Simulation summary

Crystal  Case  Functional  Remark  Dissociation energy at 0 K [eV]
gas-phase elimination of atomic fluorine from CF₃COF⁺ yielding CF₃CO⁺  parent molecule: trifluoroacetyl fluoride  ωB97M-V//ωB97X-D3(BJ)  not checked against measurements  1.45
gas-phase fragmentation of the VO(OH)₃⁻ anion to V(OH)₃⁻ and atomic oxygen  -  ωB97M-V//ωB97X-D3(BJ)  not checked against measurements; unsure, as CCSD(T) disagrees  6.52
the gas-phase dissociation TaF3⁺ → TaF2 + F⁺  -  ωB97M-V//ωB97X-D3(BJ)  not checked against measurements; a ground state's spin is unsure  15.85
gas-phase dissociation SnH2(iPr)⁻ → SnH(iPr) + H⁻  -  ωB97M-V//ωB97X-D3(BJ)  not checked against measurements  3.06
gas-phase dissociation CuCl(thf)⁻ (in loosely held pieces) → CuCl⁻ + THF  thf: tetrahydrofuran  ωB97M-V//ωB97X-D3(BJ)  not checked against measurements  0.33
the gas-phase dissociation IrBr3⁻ → IrBr2 + Br⁻  -  ωB97M-V//ωB97X-D3(BJ)  not checked against measurements; a ground state's spin is unsure  2.16
gas-phase dissociation SH(OEt)⁺ → S(OEt)⁺ + H  -  ωB97M-V//ωB97X-D3(BJ)  not checked against measurements  3.26
gas-phase dissociation MgCpH⁺ → MgH + Cp⁺  -  ωB97M-V//ωB97X-D3(BJ)  not checked against measurements  3.52
gas-phase dissociation TeH(NHMe)⁺ → Te(NHMe)⁺ + H  -  ωB97M-V//ωB97X-D3(BJ)  not checked against measurements; a ground state's spin is unsure; spin-contaminated  2.52
fragmentation pathway [SnCl₂I₂]⁺ → SnCl₂I + [I]⁺ (gas phase)  -  ωB97M-V//ωB97X-D3(BJ)  not checked against measurements  2.93
the gas-phase dissociation MoCl3Br2⁺ → MoCl2Br2⁺ + Cl  -  ωB97M-V//ωB97X-D3(BJ)  not checked against measurements; a ground state's spin is unsure  1.17
gas-phase dissociation Fe(allyl)2⁺ (rearranged) → Fe(allyl) + allyl⁺  -  ωB97M-V//ωB97X-D3(BJ)  not checked against measurements; a ground state's spin is unsure  4.99
unimolecular decomposition ZrH₂Cl⁻ → H⁻ + ZrHCl in vacuum  -  ωB97M-V//ωB97X-D3(BJ)  not checked against measurements; a ground state's spin is unsure  3.43
fragmentation pathway [RuCl₃(NH₂)]⁺ → RuCl₂(NH₂) + [Cl]⁺ (gas phase)  -  ωB97M-V//ωB97X-D3(BJ)  not checked against measurements  6.45
the gas-phase dissociation GeH(vinyl)⁻ → GeH⁻ + C2H3  -  ωB97M-V//ωB97X-D3(BJ)  not checked against measurements  3.01
gas-phase dissociation Mo(O)EtCl⁺ → MoEtCl⁺ + O  -  ωB97M-V//ωB97X-D3(BJ)  not checked against measurements; unsure, as CCSD(T) disagrees  6.27
Ru(CO)(PF₃)⁺ + CO dissociation channel of isolated Ru(CO)₂(PF₃)⁺  -  ωB97M-V//ωB97X-D3(BJ)  not checked against measurements; far from the other functionals  1.60
gas-phase dissociation HfCpMe2⁺ → HfMe2 + Cp⁺  -  ωB97M-V//ωB97X-D3(BJ)  not checked against measurements; the spin-orbit correction may lower a closed shell slightly too much  6.82
gas-phase dissociation PCl2(OiPr)⁻ → PCl(OiPr) + Cl⁻  -  ωB97M-V//ωB97X-D3(BJ)  not checked against measurements  0.82
gas-phase dissociation PCl2(OiPr)⁺ → PCl(OiPr)⁺ + Cl  -  ωB97M-V//ωB97X-D3(BJ)  not checked against measurements  1.64
the gas-phase dissociation PH2Me⁺ → PHMe⁺ + H  -  ωB97M-V//ωB97X-D3(BJ)  not checked against measurements  3.03
the gas-phase dissociation AsCl2(NEtMe)⁻ → AsCl(NEtMe) + Cl⁻  -  ωB97M-V//ωB97X-D3(BJ)  not checked against measurements  1.08
the gas-phase dissociation CHBrI2⁺ (rearranged) → CHI2 + Br⁺  -  ωB97M-V//ωB97X-D3(BJ)  not checked against measurements  5.00
gas-phase dissociation AgCp⁻ → Ag⁻ + Cp  -  ωB97M-V//ωB97X-D3(BJ)  not checked against measurements  1.70
the gas-phase dissociation LuI⁺ → Lu + I⁺  -  ωB97M-V//ωB97X-D3(BJ)  not checked against measurements; includes a large, rough spin-orbit shift; an atom's spin-orbit lowering may be too small  7.13
gas-phase dissociation SeH(vinyl)⁺ → Se(vinyl)⁺ (rearranged) + H  -  ωB97M-V//ωB97X-D3(BJ)  not checked against measurements; a ground state's spin is unsure  3.08
gas-phase elimination of atomic iodine from SiHBr₂I⁺ yielding SiHBr₂⁺  -  ωB97M-V//ωB97X-D3(BJ)  not checked against measurements  0.92
the gas-phase dissociation YCp2⁻ → YCp⁻ + Cp  -  ωB97M-V//ωB97X-D3(BJ)  not checked against measurements; spin-contaminated  4.09
gas-phase dissociation Ti(OMe)4⁻ → Ti(OMe)3 + OCH3⁻  -  ωB97M-V//ωB97X-D3(BJ)  not checked against measurements  2.85
gas-phase fragmentation of the ScHCl₂⁻ anion to ScHCl⁻ and atomic chlorine  -  ωB97M-V//ωB97X-D3(BJ)  not checked against measurements; spin-contaminated  5.74
the gas-phase dissociation CF2BrI⁻ → CF2I + Br⁻  -  ωB97M-V//ωB97X-D3(BJ)  not checked against measurements  0.93
gas-phase elimination of atomic bromine from CrOBr₂⁺ yielding CrOBr⁺  -  ωB97M-V//ωB97X-D3(BJ)  not checked against measurements; spin-contaminated; a ground state's spin is unsure  1.68